Formula; Space group; Case; Functional; Result
ZrCoAs; F-43m; -; DFT (PBEsol); computed VBM–CBM gap 1.20 eV
RuGa2; Fddd; on the lattice of RuAl2; HSEsol; computed minimum direct energy gap 1.385 eV